Simulation summary

Formula & Case & Theory & Remark & Result \\
\hline
bilayer of GaSe-type GaInS2 (S-Ga-In-S from the bottom) on ZrS2 in AbC BccB stacking & stacking written from the bottom layer up, anion sites capitalized, lattice mismatch fully accommodated by strain & DFT-LDA & not checked against measurements & calculated electronic band gap 0.8 eV \\
zincblende BeO with 16.7% Mg cation substitution & zero stress, one Be40Mg8O48 special quasirandom structure (SQS) & GGA-PBEsol & the same calculation in HSE06 missed its lab check & calculated electronic band gap (counting any defect levels) 6.0 eV \\
beryllium- and tin-codoped wurtzite AlN, with 12.5% and 12.5% of cation sites occupied, respectively & zero stress, one Al36Be6Sn6N48 special quasirandom structure (SQS) & HSE06 on r2SCAN+rVV10 geometries & this method missed its lab check & calculated electronic band gap (counting any defect levels) 3.4 eV \\
antiparallel bilayer of GaSe-type AlSe on ZrS2 in AbC AccA stacking & stacking written from the bottom layer up, anion sites capitalized, lattice mismatch fully accommodated by strain & HSE06 on r2SCAN+rVV10 geometries & not checked against measurements & calculated electronic band gap 1.3 eV \\
GaN, layered hexagonal, buckling suppressed by constraint, cation-site dopants Zn (8.33%) and Sn (8.33%) & zero stress, one Ga40Zn4Sn4N48 special quasirandom structure (SQS) & r2SCAN+rVV10 & the same calculation in HSE06 missed its lab check & calculated electronic band gap (counting any defect levels) 1.3 eV \\
(Sr, Zr) co-substituted perovskite CaTiO3 (2 Sr on Ca sites and 2 Zr on Ti sites per 8 formula units) & one SQS realization, σ = 0, space group Cc & DD-PBE0 on r2SCAN+rVV10 geometries & not checked against measurements & calculated electronic band gap 4.4 eV \\
R3c LiNbO3 with a 180° domain wall on (11-20) & Y DW, biaxial strain ⊥ P_s: -2% & r2SCAN+rVV10 & not checked against measurements & calculated electronic band gap (of a single domain, on the supercell's k-mesh) 4.0 eV; calculated electronic band gap (with the walls, on the supercell's k-mesh) 3.6 eV; VBM energy measured from the VBM of a single domain 0.08 eV; conduction-band edge shift relative to a single domain -0.38 eV \\
GaN, layered hexagonal, buckling suppressed by constraint, cation-site dopants Li (4.17%) and P (4.17%) & zero stress, one Ga44Li2P2N48 special quasirandom structure (SQS) & HSE06 on r2SCAN+rVV10 geometries & this method missed its lab check & calculated electronic band gap (counting any defect levels) 2.5 eV \\
zb-AlN:Zn,W with Zn on 12.5% and W on 4.17% of cation sites & zero stress, one Al40Zn6W2N48 special quasirandom structure (SQS) & HSE06 on r2SCAN+rVV10 geometries & this method missed its lab check & calculated electronic band gap (counting any defect levels) 1.9 eV \\
zb-AlN:Zn,Ge with Zn on 25% and Ge on 25% of cation sites & zero stress, one Al24Zn12Ge12N48 special quasirandom structure (SQS) & GGA-PBEsol & the same calculation in HSE06 missed its lab check & calculated electronic band gap (counting any defect levels) 1.4 eV \\
carbon-doped HfO2, monoclinic P21/c polymorph, 3.12% anion-site substitution, 3.12% of O sites vacant as compensation & no external stress, supercell composition Hf32C2O60 & HSE & not checked against measurements & calculated electronic band gap (counting any defect levels) 3.7 eV \\
polar orthorhombic (Pca21) HfO2 with Ce on 12.5% of the cation sites & (001) film at -2% biaxial strain, one quasi-random Hf28Ce4O64 cell & DFT-LDA & not checked against measurements & calculated electronic band gap (counting any defect levels) 2.2 eV \\
polar orthorhombic (Pca21) HfO2 with N on 3.12% of the anion sites and compensating vacancies on 1.56% of the O sites & in-plane lattice fixed to that of the (111)-oriented polar phase under 0% biaxial strain, own lowest-energy orientation, Hf32O61N2 supercell & r²SCAN & not checked against measurements & calculated electronic band gap (counting any defect levels) 3.9 eV \\
monoclinic (P21/c) Hf0.5Zr0.5O2 with Zn on 6.25% of the cation sites and W on 6.25% of the cation sites & stress-free, one quasi-random Hf14Zr14Zn2W2O64 cell & r2SCAN+rVV10 & not checked against measurements & calculated electronic band gap (counting any defect levels) 2.8 eV \\
Ba-substituted polar orthorhombic Hf0.5Zr0.5O2 with Ba on 3.12% of cation sites and 1.56% of the O sites vacant to compensate it & Zr16Hf15BaO63 SQS (one configuration), (001) film strained biaxially by 0%, collective polarization reversal, o-t-o path & HSE06 on r2SCAN+rVV10 geometries & the tetragonal structure is no minimum here, so the path may pass by others & calculated electronic band gap (at the transition state) 5.4 eV \\
Al-doped tetragonal (P42/nmc) ZrO2 with Al on 12.5% of cation sites and compensating vacancies on 3.12% of O sites & polar-phase (001) in-plane lattice, ε_∥ = +2%, this phase in its lowest-energy epitaxial orientation, single quasirandom Zr28Al4O62 supercell & r2SCAN+rVV10 & not checked against measurements; the tetragonal cell is distorted, and is tetragonal only on average & calculated electronic band gap (counting any defect levels) 4.2 eV \\
antipolar orthorhombic (Pbca) ZrO2 with Zn on 3.12% of the cation sites and W on 3.12% of the cation sites & stress-free, one quasi-random Zr30ZnWO64 cell & r2SCAN+rVV10 & not checked against measurements & calculated electronic band gap (counting any defect levels) 2.8 eV \\
polar orthorhombic (Pca21) Hf0.75Zr0.25O2 with Y on 12.5% of the cation sites and compensating vacancies on 3.12% of the O sites & stress-free, one quasi-random Hf21Zr7Y4O62 cell & HSE06 on r2SCAN+rVV10 geometries & not checked against measurements & calculated electronic band gap (counting any defect levels) 5.4 eV \\
Er-substituted polar orthorhombic ZrO2 with Er on 6.25% of cation sites and 1.56% of the O sites vacant to compensate it & polar-phase (111) in-plane lattice, ε_∥ = 0%, this phase in its lowest-energy epitaxial orientation, single quasirandom Zr30Er2O63 supercell & HSE06 on r2SCAN+rVV10 geometries & not checked against measurements; 4f levels left out & calculated electronic band gap (counting any defect levels) 4.8 eV \\
Y-substituted polar orthorhombic HfO2 with Y on 6.25% of cation sites and 1.56% of the O sites vacant to compensate it & Hf30Y2O63 SQS (one configuration), (001) film strained biaxially by +2%, collective polarization reversal, o-t-o path & HSE06 on r2SCAN+rVV10 geometries & the tetragonal structure is no minimum here, so the path may pass by others & calculated electronic band gap (at the transition state) 5.5 eV \\
Ruddlesden-Popper Sr4Ti3O10 with 1 K_Sr + 1 Ta_Ti in a supercell of 2 formula units & most stable configuration found, fully relaxed cell, C2 symmetry & HSE06 on r2SCAN+rVV10 geometries & not checked against measurements & calculated electronic band gap 3.4 eV \\